Task: estimate the PBEsol ΔSCF on r2SCAN+rVV10 geometries result for a Cl atom (bonded to Ta; Cl-Ta 2.24 Å) of intact adsorbed TaCl5 on β-phase Si3N4(0001) with F and NH densities of 6.0 and 6.0 per nm² (at a coverage of 0.67/nm²) (remark: not checked against measurements).
Answer: core-level Cl 2p3/2 binding-energy shift (relative to Cl bonded to Ta in gaseous TaCl5, a mean over 5 such atoms) -0.47 eV

Q: What does r2SCAN ΔSCF on r2SCAN+rVV10 geometries give for a Cl atom (bonded to Si, and to Ti of the surface) of intact adsorbed Si2Cl6 on bare anatase TiO2(101) (coverage 0.86 per nm²) (remark: not checked against measurements; at best metastable, as a reacted form is lower)?
A: The core-level Cl 2p3/2 binding-energy shift (relative to Cl bonded to Si in gaseous Si2Cl6) is -0.49 eV, the initial-state part of the Cl 2p3/2 shift (relative to Cl bonded to Si in gaseous Si2Cl6) is 0.72 eV and the final-state (screening) part of the Cl 2p3/2 shift (relative to Cl bonded to Si in gaseous Si2Cl6) is -1.21 eV.

Task: estimate the r2SCAN ΔSCF on r2SCAN+rVV10 geometries result for a Cl atom (in C2H6ClSi; bonded to Si; accepting an H bond from O) of reacted SiMe2Cl2 (split into C2H6ClSi (on O) and Cl (on Hf)) on amorphous HfO2 surface with OH at an areal density of 6.7 nm⁻² (at a coverage of 0.84/nm²) (remark: not checked against measurements; one small patch, and a learned potential made the glass; other products may be lower).
Answer: core-level Cl 2p3/2 binding-energy shift (relative to Cl bonded to Si in gaseous SiMe2Cl2) -1.54 eV, initial-state part of the Cl 2p3/2 shift (relative to Cl bonded to Si in gaseous SiMe2Cl2) -0.67 eV and final-state (screening) part of the Cl 2p3/2 shift (relative to Cl bonded to Si in gaseous SiMe2Cl2) -0.87 eV

Task: estimate the r2SCAN ΔSCF on r2SCAN+rVV10 geometries result for a Cl atom (in Cl4W; bonded to W) of reacted WCl6 (split into Cl4W (on Ru) and 2 × Cl (on Ru)) on Ru(0001) (clean surface) (at a coverage of 0.99/nm²) (remark: not checked against measurements; other products may be lower).
Answer: core-level Cl 2p3/2 binding-energy shift (relative to Cl bonded to W in gaseous WCl6, after adding the adsorbate-free surface's work function) -2.55 eV, initial-state part of the Cl 2p3/2 shift (relative to Cl bonded to W in gaseous WCl6, after adding the adsorbate-free surface's work function) -0.65 eV and final-state (screening) part of the Cl 2p3/2 shift (relative to Cl bonded to W in gaseous WCl6, after adding the adsorbate-free surface's work function) -1.90 eV

Q: What does r2SCAN ΔSCF on r2SCAN+rVV10 geometries give for a Cl atom (in Cl2MoO2; bonded to Mo; one of 2 alike) of reacted MoO2Cl2 (inserted into a surface Ge-Ge bond) on Ge(100)-(2×1), with one H on each dimer atom (coverage 0.78 per nm²) (remark: not checked against measurements; other products may be lower; less sure, as electrons probably drifted into a level that the hole pulls down)?
A: The core-level Cl 2p3/2 binding-energy shift (relative to Cl bonded to Mo in gaseous MoO2Cl2) is -3.71 eV and the final-state (screening) part of the Cl 2p3/2 shift (relative to Cl bonded to Mo in gaseous MoO2Cl2) is -2.07 eV.

Q: What does RPBE ΔSCF on r2SCAN+rVV10 geometries give for a Cl atom (in Cl3Si; bonded to Si) of the adsorbed product of the step SiCl3* → SiCl2* + Cl* (earlier: Si2Cl6 dissociates at its bond to SiCl3; SiCl3 = trichlorosilyl) on bare TiN (100) substrate (at a coverage of 0.86/nm²) (remark: not checked against measurements; the program warned about the relaxation's electronic state; the product may have lower forms; a charge-transfer final state, so the main line may lie higher)?
A: The core-level Cl 2p3/2 binding-energy shift (relative to Cl bonded to Si in gaseous Si2Cl6, after adding the adsorbate-free surface's work function) is -4.04 eV.

Q: What does PBEsol ΔSCF on r2SCAN+rVV10 geometries give for a Cl atom (bonded to Mo; one of 2 alike) of intact adsorbed MoO2Cl2 on F/AlN(0001) at θ = 0.75 F per surface Al (at a coverage of 1.00/nm²) (remark: not checked against measurements; the slab has an unscreened polarization field; a bond of the surface opens; less sure, as electrons probably drifted into a level that the hole pulls down)?
A: The core-level Cl 2p3/2 binding-energy shift (relative to Cl bonded to Mo in gaseous MoO2Cl2) is -0.70 eV.

Task: estimate the PBEsol ΔSCF on r2SCAN+rVV10 geometries result for a Cl atom (in Cl2HSi; bonded to Si) of reacted SiHCl3 (split into Cl2HSi (on Al) and Cl (on Al)) on bare Al(111) (coverage 0.91 per nm²) (remark: not checked against measurements; other products may be lower).
Answer: core-level Cl 2p3/2 binding-energy shift (relative to Cl bonded to Si in gaseous SiHCl3, after adding the adsorbate-free surface's work function) -3.18 eV

Q: What does HSE06 ΔSCF on r2SCAN+rVV10 geometries give for a Cl atom (in AlCl2; bonded to Al) of the adsorbed product of the step O-H* + AlCl3 → O-AlCl2* + HCl on hydroxylated β-Ga2O3(010) (5.8 terminal OH/nm², 5.8 bridging OH/nm²) (at a coverage of 0.73/nm²) (remark: not checked against measurements; the product may have lower forms)?
A: The core-level Cl 2p3/2 binding-energy shift (relative to Cl bonded to Al in gaseous AlCl3) is -3.08 eV.

Task: estimate the r2SCAN ΔSCF on r2SCAN+rVV10 geometries result for a Cl atom (in Cl2HOTi; bonded to Ti; one of 2 alike) of the adsorbed product of the step O-TiCl3* + H2O → O-TiCl2(OH)* + HCl (earlier: TiCl4 binds at O-H and loses Cl as HCl) on amorphous InGaZnO4 surface with OH at an areal density of 6.9 nm⁻² (at a coverage of 0.86/nm²) (remark: not checked against measurements; one small patch, and a learned potential made the glass; the surface is metastable, as it has a lower form; the product may have lower forms).
Answer: core-level Cl 2p3/2 binding-energy shift (relative to Cl bonded to Ti in gaseous TiCl4) -2.57 eV, initial-state part of the Cl 2p3/2 shift (relative to Cl bonded to Ti in gaseous TiCl4) -1.74 eV and final-state (screening) part of the Cl 2p3/2 shift (relative to Cl bonded to Ti in gaseous TiCl4) -0.83 eV

Task: estimate the PBEsol ΔSCF on r2SCAN+rVV10 geometries result for a Cl atom (in CH3AlCl; bonded to Al, and to La of the surface; accepting 2 H bonds from O) of the adsorbed product of the step O-H* + AlMe2Cl → O-AlMeCl* + CH4 on hydroxylated hexagonal La2O3(0001) surface at a coverage of 10.0 OH nm⁻² (at a coverage of 0.83/nm²) (remark: not checked against measurements; one of several forms of this termination; the surface is metastable, as it has a lower form; the product may have lower forms; a little less sure, as it converged slowly).
Answer: core-level Cl 2p3/2 binding-energy shift (relative to Cl bonded to Al in gaseous AlMe2Cl) -2.40 eV

Q: What does PBEsol ΔSCF on r2SCAN+rVV10 geometries give for a Cl atom (in Cl2Si; bonded to Si) of reacted SiHCl3 (split into Cl2Si (on Rh), H (on Rh) and Cl (on Rh)) on Rh(111) (clean surface) (at a coverage of 1.01/nm²) (remark: not checked against measurements; other products may be lower)?
A: The core-level Cl 2p3/2 binding-energy shift (relative to Cl bonded to Si in gaseous SiHCl3, after adding the adsorbate-free surface's work function) is -2.41 eV.

Q: What does HSE06 ΔSCF on r2SCAN+rVV10 geometries give for a Cl atom (in CH3AlCl; bonded to Al, and to Zr of the surface) of the adsorbed product of the step O-H* + AlMe2Cl → O-AlMeCl* + CH4 on hydroxylated monoclinic ZrO2(-111) surface (4.5 bridging OH/nm²) (at a coverage of 0.75/nm²) (remark: not checked against measurements; the product may have lower forms)?
A: The core-level Cl 2p3/2 binding-energy shift (relative to Cl bonded to Al in gaseous AlMe2Cl) is -1.32 eV.

Task: estimate the RPBE ΔSCF on r2SCAN+rVV10 geometries result for a Cl atom (bonded to 3 Ni of the surface) of reacted MoO2Cl2 (split into ClMoO2 (on Ni) and Cl (on Ni)) on bare Ni(111) (coverage 1.20 per nm²) (remark: not checked against measurements; other products may be lower).
Answer: core-level Cl 2p3/2 binding-energy shift (relative to Cl bonded to Mo in gaseous MoO2Cl2, after adding the adsorbate-free surface's work function) -2.92 eV

Task: estimate the all-electron r2SCAN ΔSCF on r2SCAN+rVV10 geometries result for a Cl atom (bonded to In) of gaseous chlorodimethylindium (InMe2Cl) (gas phase, single molecule) (remark: its lab check passed, but lacked some of these elements).
Answer: core-level Cl 2p3/2 binding-energy shift (relative to Cl bonded to H in gaseous HCl) -3.12 eV

Task: estimate the PBEsol ΔSCF on r2SCAN+rVV10 geometries result for a Cl atom (bonded to Al, and to Ga of the surface; one of 2 alike) of intact adsorbed AlCl3 on bare GaN (10-10) substrate (at a coverage of 1.01/nm²) (remark: not checked against measurements; at best metastable, as a reacted form is lower).
Answer: core-level Cl 2p3/2 binding-energy shift (relative to Cl bonded to Al in gaseous AlCl3) -2.39 eV

Task: estimate the RPBE ΔSCF on r2SCAN+rVV10 geometries result for a Cl atom (bonded to Si and Ni of the surface) of reacted NbCl5 (split into Cl3Nb (on Ni and Si), Cl (on Si) and Cl (on Ni and Si)) on pristine (010) facet of Pnma NiSi (smallest lattice constant b) (at a coverage of 0.89/nm²) (remark: not checked against measurements; the thin slab distorts; the surface is metastable, as it has a lower form; other products may be lower).
Answer: core-level Cl 2p3/2 binding-energy shift (relative to Cl bonded to Nb in gaseous NbCl5, a mean over 5 such atoms, after adding the adsorbate-free surface's work function) -2.91 eV

Task: estimate the all-electron r2SCAN ΔSCF on r2SCAN+rVV10 geometries result for a Cl atom (bonded to Si) of gaseous chlorosilane (SiH3Cl) (gas phase, single molecule).
Answer: core-level Cl 2p3/2 binding-energy shift (relative to Cl bonded to H in gaseous HCl) -1.13 eV

Q: What does r2SCAN ΔSCF on r2SCAN+rVV10 geometries give for a Cl atom (in Cl2MoO; bonded to Mo, and to Ti of the surface; Cl-Mo 2.41 Å, Cl-surface Ti 2.46 Å) of reacted MoOCl4 (split into Cl2Mo (on Si and Ti), O (on Si and Ti) and 2 × Cl (on Ti)) on bare C54-TiSi2(001) (coverage 0.64 per nm²) (remark: not checked against measurements; the thin slab distorts; the surface is metastable, as it has a lower form; other products may be lower)?
A: The core-level Cl 2p3/2 binding-energy shift (relative to Cl bonded to Mo in gaseous MoOCl4, after adding the adsorbate-free surface's work function) is -3.05 eV, the initial-state part of the Cl 2p3/2 shift (relative to Cl bonded to Mo in gaseous MoOCl4, after adding the adsorbate-free surface's work function) is -0.99 eV and the final-state (screening) part of the Cl 2p3/2 shift (relative to Cl bonded to Mo in gaseous MoOCl4, after adding the adsorbate-free surface's work function) is -2.06 eV.

Q: What does r2SCAN ΔSCF on r2SCAN+rVV10 geometries give for a Cl atom (in Cl4Mo; bonded to Mo, and to 2 Ti of the surface) of the adsorbed product of the step MoCl5 → MoCl4* + Cl* on Ti(0001) (clean surface) (at a coverage of 0.84/nm²) (remark: not checked against measurements; the product may have lower forms)?
A: The core-level Cl 2p3/2 binding-energy shift (relative to Cl bonded to H in gaseous HCl, after adding the adsorbate-free surface's work function) is -3.10 eV, the initial-state part of the Cl 2p3/2 shift (relative to Cl bonded to H in gaseous HCl, after adding the adsorbate-free surface's work function) is 1.03 eV and the final-state (screening) part of the Cl 2p3/2 shift (relative to Cl bonded to H in gaseous HCl, after adding the adsorbate-free surface's work function) is -4.13 eV.

Task: estimate the r2SCAN ΔSCF on r2SCAN+rVV10 geometries result for a Cl atom (bonded to In of the surface) of reacted Si2Cl6 (split into Cl5Si2 (on P) and Cl (on In)) on bare InP(110) (coverage 0.68 per nm²) (remark: not checked against measurements; other products may be lower).
Answer: core-level Cl 2p3/2 binding-energy shift (relative to Cl bonded to Si in gaseous Si2Cl6) -3.83 eV, initial-state part of the Cl 2p3/2 shift (relative to Cl bonded to Si in gaseous Si2Cl6) -1.94 eV and final-state (screening) part of the Cl 2p3/2 shift (relative to Cl bonded to Si in gaseous Si2Cl6) -1.89 eV

Task: estimate the r2SCAN ΔSCF on r2SCAN+rVV10 geometries result for a Cl atom (bonded to Hf, and to Zn of the surface; one of 2 alike) of intact adsorbed HfCl4 on bare zinc-blende ZnS(110) (coverage 0.82 per nm²) (remark: not checked against measurements).
Answer: core-level Cl 2p3/2 binding-energy shift (relative to Cl bonded to Hf in gaseous HfCl4) -1.77 eV, initial-state part of the Cl 2p3/2 shift (relative to Cl bonded to Hf in gaseous HfCl4) -0.21 eV and final-state (screening) part of the Cl 2p3/2 shift (relative to Cl bonded to Hf in gaseous HfCl4) -1.56 eV

Q: What does HSE06 ΔSCF on r2SCAN+rVV10 geometries give for a Cl atom (bonded to Al of the surface) of reacted SiMe3Cl (split into C3H9Si (on O) and Cl (on Al)) on Al2O3 (amorphous, bare surface) (at a coverage of 0.90/nm²) (remark: not checked against measurements; one small patch, and a learned potential made the glass; other products may be lower)?
A: The core-level Cl 2p3/2 binding-energy shift (relative to Cl bonded to Si in gaseous SiMe3Cl) is -0.90 eV.

Task: estimate the PBEsol ΔSCF on r2SCAN+rVV10 geometries result for a Cl atom (bonded to 2 In of the surface) of reacted TaCl5 (split into Cl4Ta (on In and O) and Cl (on In)) on bare bixbyite In2O3(111) (coverage 0.56 per nm²) (remark: not checked against measurements; other products may be lower).
Answer: core-level Cl 2p3/2 binding-energy shift (relative to Cl bonded to Ta in gaseous TaCl5, a mean over 5 such atoms) -2.53 eV